Calculated properties

Compound & Case & Functional & Remark & O 1s XPS binding energy shift vs. the mean over O atoms in the defect-free film [eV] \\
\hline
a-InGaZnO$_4$ & O atom (neighbours Ga at 1.85 Å (which has 5 O), Zn at 2.02 Å (4 O), In at 2.09 Å (4 O); 3.32 Å from the defect) at an O vacancy holding two H (charge 0; as two H on metals; the missing O was bonded to 2 In and 1 Ga; nearest metals In at 2.0 Å, Ga at 2.0 Å, In at 2.9 Å, Ga at 3.6 Å and Ga at 3.9 Å) & r2SCAN ΔSCF & not checked against measurements; a learned potential made the glass; includes a lasting rearrangement of the glass & -0.43 \\